First-principles data

Formula, Space group, Case, Functional, Remark, Result
beta-Si3N4, "P63/m, No. 176", "Os_Si, M_tot = 2 μ_B at q = +2, M_tot = 1 μ_B at q = +1", HSE06, the spin is unsure, transition level above valence band (+2/+1) 0.17 eV; transition level below conduction band (+2/+1) 5.59 eV
CH2NH2(a) → CH2NH(a) + H(a) on NiSi(111)-Ni/Si, -, -, optB88-vdW//rev-vdW-DF2, not checked against measurements, reaction energy (each species adsorbed separately) -0.60 eV
short-circuited Mo(110)/Hf0.5Zr0.5O2(001)/Mo(110) capacitor with a polar Pca2_1 film, -, "8 cation planes thick, ordered alloy, bcc Mo strained to fit the film, abrupt single-domain model, polarization counted from cubic fluorite, with Nb in place of all the outermost cations and 1/2 O added for each outermost cation at its top interface, polarized away from the top interface, planes counted from the interface that the polarization points away from", r²SCAN+rVV10, not checked against measurements, out-of-plane polar cation-anion offset in cation plane 7 0.26 Å
surface reaction NbCl5_ads + H_ads → NbCl4_ads + HCl_ads on Si-terminated NbSi2(10-12), -, -, harmonic transition-state theory on r²SCAN+rVV10//rev-vdW-DF2, "the same calculation in rev-vdW-DF2 missed its lab check on barriers; a lower path, on which other bonds change too, may exist", "log10 of the forward rate constant in s⁻¹ (200 °C, per site at unit coverages) -10.0; log10 of the forward rate constant in s⁻¹ (300 °C, per site at unit coverages) -5.9; log10 of the forward rate constant in s⁻¹ (400 °C, per site at unit coverages) -2.9; log10 of the backward rate constant in s⁻¹ (300 °C, per site at unit coverages) 1.6"